First-principles data

compound & symmetry & case & functional & remark & result \\
\hline
a-InGaZnO₄ with OH coverage of 6.9 nm⁻² & - & N atom (in a molecule with no bond to the surface; bonded to 2 C and Si; accepting an H bond from O) of intact adsorbed SiMe3(NMe2), coverage 0.86 × 10¹⁴ cm⁻² & r2SCAN ΔSCF on r2SCAN+rVV10 geometries & its lab check passed, but had no case like this; one small patch, and a learned potential made the glass; the surface is metastable, as it has a lower form & N 1s core-electron binding energy (CEBE) from the adsorbate-free substrate's vacuum level on a scale anchored to one measured line 403.63 eV \\
In/Ta co-substituted Pca2₁ HfO₂ (In on 3.12% of cation sites, Ta on 3.12% of cation sites) & - & σ = 0, Hf₃₀InTaO₆₄ SQS (one configuration), monodomain, direction 1 = longest axis, direction 3 = +P defined from the fluorite structure & DFT (LDA) & not checked against measurements & C11 423 GPa; C22 415 GPa; C33 399 GPa; C23 140 GPa; C13 133 GPa; C12 170 GPa \\
Zr₅GeSb₃ & P6₃/mcm & relaxed using the r2SCAN functional & HSE06 + Boltzmann transport with a constant mean free path & not checked against measurements & [ρ(B) − ρ(0)]/ρ(0) (orbital, B ⊥ J, mean of three axes, Bλ = 100 T nm) 5.0 %; [ρ(B) − ρ(0)]/ρ(0) (orbital, B ⊥ J, mean of three axes, Bλ = 1000 T nm) 94 %; orbital magnetoresistance with field parallel to current (average of three axes, B times mean free path = 100 T nm) 2.7 %; orbital magnetoresistance with field parallel to current (average of three axes, B times mean free path = 1000 T nm) 38 % \\
heavily Si-doped ZnO (P6₃mc) at a doping level of 8.8×10²⁰ cm⁻³ (2.08% of Zn replaced) & - & periodic charge-neutral doping, pristine r2SCAN lattice constants, SOC not included & HSE06 on r2SCAN geometries & this method missed its lab check & theoretical doped-minus-undoped band gap difference using the host-like band edges -0.219 eV \\
monoclinic ZrO2 & P21/c & F on O's site next to Si on Zr's site, in its lowest form at each charge & DD-r2SCAN & not checked against measurements & relaxation volume at charge +1, Fermi level at the top of the valence band -2.7 Å^3; Ω_rel for q = +1 with EF at the conduction-band minimum -2.4 Å^3; strain derivative of the defect formation energy, dE_f/dε, for biaxial tension in the (001) plane, q = +1, EF at the VBM 215 meV/%; ∂E_form/∂ε for [100] uniaxial loading with free lateral relaxation, tensile strain positive, charge +1, Fermi energy at the VBM 61 meV/% \\
an isolated pair of neutral Br and Pb atoms & - & lowest electronic state found, relative to the separate atoms & scalar-relativistic Hartree-Fock & not checked against measurements; lacks spin-orbit coupling, which matters here & potential energy of interaction with the atoms 1.1 Å apart 166.5 eV; potential energy of interaction with the atoms 1.2 Å apart 109.8 eV; potential energy of interaction with the atoms 1.3 Å apart 73.46 eV; potential energy of interaction with the atoms 1.4 Å apart 49.43 eV; potential energy of interaction with the atoms 1.5 Å apart 33.11 eV; potential energy of interaction with the atoms 1.6 Å apart 21.87 eV \\
amorphous SiO₂ with a methylated surface, used as a model of SiOCH, having 2.8 Si-CH₃ and 1.4 OH per square nanometer & - & reaction OH* + BuCCH → C6H9* + H2O (BuCCH = 1-hexyne), simulation cell cross-section 1.45 nm² & HSE06-D3(BJ)//r2SCAN+rVV10 & not checked against measurements; one patch of a glass that a learned potential made; the slab may have a lower form & reaction energy with the products still adsorbed, referenced to the separated reactants -0.08 eV; ΔE_rxn (separated reactants → separated products) 0.14 eV; gaseous product desorption energy 0.22 eV \\
amorphous In-Ga-Zn oxide (In:Ga:Zn = 10:1:1) & - & O atom (of a hydroxyl; neighbours In at 2.29 Å (which has 6 O), In at 2.34 Å (6 O), In at 2.43 Å (6 O); H at 0.974 Å; 0.97 Å from the defect) at interstitial H (charge +1; as a hydroxyl; nearest metals In at 2.6 Å, In at 2.7 Å, In at 2.7 Å, Ga at 2.9 Å and In at 3.0 Å) & r2SCAN with a full core hole & such values missed their lab check; a learned potential made the glass & O K-edge XANES onset shift (same atom, with defect minus without) 2.16 eV; O K-edge NEXAFS centroid shift referenced to the same atom without the defect 0.74 eV \\
Sc in place of Hf at the 180° domain wall on (010) in polar orthorhombic (Pca21) Hf0.5Zr0.5O2 & - & with the tetragonal pattern kept and the polar layers in register, cations ordered in planes that alternate along c, charge -1, defect at (0, 0, 0) of the non-polar parent's cell, one defect per 53 Å² of wall, wall moving with oxygen staying in its cation tetrahedron & HSE06 on r2SCAN+rVV10 geometries & not checked against measurements & DW migration barrier, defect-free, same wall area 0.145 eV \\
Sb single atom + V_Se(top) in free-standing 1T-HfSe₂ monolayer & - & - & r2SCAN+rVV10 & this method missed its lab check; may not be converged & binding strength at the deepest site, measured from the isolated atom (positive if bound) 3.44 eV; ETS − E_free atom for penetration through the sheet 0.69 eV; ΔE at the most stable site vs. bulk Sb -0.65 eV; energy relative to bulk Sb at the transition state for passing through 3.48 eV; energy at the global minimum site vs. adatom on the pristine sheet -3.08 eV; ETS for penetration vs. adatom on the pristine sheet 1.05 eV \\
thermal ALD cycle Rh(CH₂CHCH₂)(CO)₂ / purge / N₂H₄ / purge for Rh on Rh(211) & - & doses: 10 Pa for 2 s then 100 Pa for 10 s, with 5 s purges & a mean-field microkinetic model on RPBE//rev-vdW-DF2 (worse than guessing on published processes) & this model missed its lab check; every site acts as a step edge in the model; the precursor already loosens a ligand as it lands; the model has no sink for the precursor's carbon, so any that stays limits growth; self-limited growth & net Rh gain per ALD cycle at a substrate temperature of 300 °C 15 atoms/nm²; net Rh gain per ALD cycle at a substrate temperature of 400 °C 6.7 atoms/nm² \\
amorphous SiOCN (hydrogen content 11 at.%, cell composition Si₄₀O₄₀N₁₈C₁₀H₁₄) & - & reaction Si-O + H2O → Si-OH + H-O of one molecule with one Si-O bond, one bond selected for low ETS, r = 1.68 Å, θ(Si–O–Si) = 133°, nearest neighbors of attacked Si: 2 O and 2 C, of leaving O: 2 Si & rev-vdW-DF2 on r2SCAN+rVV10 geometries & barely checked against measurements; the glass is a bond-switching model; probably about 0.2 eV too low, to judge by coupled cluster on molecules; the attacked bond doesn't fully break & energy of the transition state with respect to the separated reactants (free molecule and glass) 0.47 eV; activation energy relative to the molecule's lowest-energy state next to the bond 0.65 eV \\
F atom loss from gaseous RuFCl₂ to form RuCl₂ & - & - & ωB97M-V//ωB97X-D3(BJ) & not checked against measurements & bond strength (BDE, 0 K) 3.25 eV \\
bare Ru(0001) & - & ordered monolayer of the carboxylic acid C9H18O2 (R-COOH → RCOO* + ½ H2, R = octyl) & r2SCAN+rVV10 on rev-vdW-DF2 geometries & not checked against measurements; a small difference, which magnifies errors & ΔE per added molecule (3.97 → 4.54 molecules/nm², ΔE < 0 favorable) -2.8 eV; ΔE per added molecule (4.54 → 5.29 molecules/nm², ΔE < 0 favorable) -1.2 eV \\
MgO & - & substitutional Ga on the Mg site, ground-state configuration in each charge state & DFT-HSE06 & not checked against measurements & (−1/+1) transition level above the valence band 5.69 eV; dε(+1/-1)/dP, referenced to the VBM 48 meV/GPa; pressure dependence of the (+1/-1) level depth below EC, d(EC − ET)/dP 17 meV/GPa \\
chlorine-covered silicon (001) 2×1 surface & - & neutral N atom on Si's site, periodic surface cell, 2.36 nm² & rev-vdW-DF2//r2SCAN+rVV10 & r2SCAN+rVV10 missed its lab check; includes a rearrangement of the surface & energy of the atom in the third layer between the dimer rows relative to the ninth layer 0.19 eV; layer-9-to-layer-3 segregation energy, beneath-dimer-row position, negative values favour segregation -0.56 eV; segregation energy from the ninth to the fourth atomic layer (between the dimer rows), negative if favourable 0.15 eV; fourth-layer segregation energy under a dimer row, referenced to the ninth layer, negative if favourable -0.28 eV; E_seg(9→6), negative = favourable 0.00 eV \\
hexagonal La₂O₃ & - & interstitial W atom, Δμi = 0 for all elements, relative to the elemental phases & DFT-HSE06 & a lower state may be missing; an unsure finite-size correction; a hybrid suits this metal reservoir poorly; not checked against measurements & E_form at the VBM (q = +6) -11.80 eV \\
wurtzite AlN with Sc on 33.3% of the cation sites & - & (0001) film at +1% biaxial strain, one quasi-random Al32Sc16N48 cell, single domain & r2SCAN+rVV10 & not checked against measurements & piezoelectric modulus d33,f of a laterally clamped film along the surface normal 15.72 pm/V \\
single Ca atom on free-standing graphene with an N-doped divacancy (4 rim C atoms replaced by N) & - & - & r2SCAN+rVV10 & not checked against measurements; leaving the opening costs more & barrier to cross the sheet from its landing position 2.14 eV \\
gas-phase ion-pair formation e⁻ + P(OEt)2 → P(OEt)⁻ + OEt⁺ (rearranged) + e⁻ & - & - & B2GP-PLYP-D3(BJ)//ωB97X-D3(BJ) & not checked against measurements & thermodynamic threshold energy at 0 K 9.26 eV \\
reaction ZrFCl⁺(g) → ZrF(g) + Cl⁺(g) & - & - & ωB97M-V//ωB97X-D3(BJ) & not checked against measurements; a ground state's spin is unsure & energy of dissociation at 0 K 10.95 eV \\
a stack of Hf0.5Zr0.5O2/SiO2 on Si(001) & - & interface 3, the second interface of SiO2 with Hf0.5Zr0.5O2 & DFT-HSE06 & one small model of the interface; this method missed its lab check & height of the valence band edge of amorphous SiO₂ above that of amorphous Hf₀.₅Zr₀.₅O₂ -0.57 eV; E_CBM(a-Hf₀.₅Zr₀.₅O₂) − E_CBM(a-SiO₂) -1.59 eV \\
amorphous Ga-Zn oxide (Ga:Zn = 2:1) & - & O atom (bonded to 2 Ga and 1 Zn; 2.64 Å from the defect) at an O vacancy holding two H (charge 0; as two H on metals; the missing O was bonded to 3 Ga; nearest metals Ga at 1.9 Å, Ga at 2.0 Å, Ga at 2.4 Å, Ga at 3.3 Å and Ga at 3.4 Å) & HSE06 on r2SCAN geometries & such values missed their lab check; a learned potential made the glass & electric quadrupole coupling constant C_Q of the O-17 nucleus 5.35 MHz \\
gas-phase dissociative electron attachment e⁻ + C2F5COF → C2F5 + FCO⁻ (much stretched) & - & parent molecule: pentafluoropropionyl fluoride & B2GP-PLYP-D3(BJ)//ωB97X-D3(BJ) & not checked against measurements & thermodynamic threshold energy at 0 K 1.28 eV \\